Simulation summary

PBEsol on rescaled r2SCAN geometries predicts that the bound I–vacancy pair, with the vacancy on the Ti site, in orthorhombic TiSi2 (Cmcm, #63) (remark: not checked against measurements; the lowest interstitial has a host atom off its site, which may take a high barrier to reach; the small cell strains the interstitial, raising its energy) has a log10 of the vacancy-to-host-atom ratio at which half of the iodine is trapped at 100 °C of -50.2, a log10 of the vacancy-to-host-atom ratio at which half of the iodine is trapped at 400 °C of -28.0 and a log10 of the vacancy-to-host-atom ratio at which half of the iodine is trapped at 800 °C of -17.7.